Formula & Space group & System & Functional & Remark & Result \\
\hline
NiSi$_2$ & No. 225 & H$_\text{i}$, preferred site, H chemical potential from H$_2$(g) & RPBE on rescaled r²SCAN geometries & not checked against measurements & solution energy E$_{sol}$ excluding zero-point energy 1.66 eV; solution energy including r2SCAN zero-point energy 1.67 eV \\
GaSe-type Ga$_2$SSe homobilayer with Se-terminated inner faces, S-terminated outer faces and Ga pairs mid-layer, sliding from the AbbA BccB to the AbbA CaaC stacking & - & site letters run upward through the stack, cations lowercase and anions uppercase & optB86b-vdW & the same calculation in r2SCAN+rVV10 missed its lab check; sensitive to the choice of valence shells & shear DW width (FK model) 4.41 nm \\
bixbyite-phase Y$_2$O$_3$ (111) surface after fluorination (3.1 × 10¹⁴ bridging F atoms/cm²) & - & C atom (in C2H5S; bonded to 2 H, C and S) of reacted EtSH (split into C2H5S (on Y) and H (on O)), adsorption density 0.52 nm⁻² & HSE06 ΔSCF on r²SCAN+rVV10 geometries & its lab check passed, but had no case like this; other products may be lower & C 1s binding energy (referenced to the vacuum level of the adsorbate-free surface, calibrated to one measured line) 290.03 eV \\
m-ZrO$_2$ & - & N$_\text{O}$, O site with Zr coordination number 3 and average bond distance 2.09 Å, supercell moment 0 μB for charge +5, 1 μB for charge +4 & r2SCAN & it has rearranged away from the named sites; a lower electronic state was found; such values missed their lab check & Franck–Condon shift d$_{FC}$ in charge state +5, from the geometry of charge state +4 1.04 eV; dimensionless Huang–Rhys coupling constant S for the defect relaxing in charge state +5 from its charge +4 geometry 23; effective vibrational energy ħΩ of the charge +5 state along the +5/+4 configuration coordinate 39 meV; Franck–Condon shift d$_{FC}$ in charge state +4, from the geometry of charge state +5 1.26 eV; dimensionless Huang–Rhys coupling constant S for the defect relaxing in charge state +4 from its charge +5 geometry 26; effective vibrational energy ħΩ of the charge +4 state along the +5/+4 configuration coordinate 44 meV \\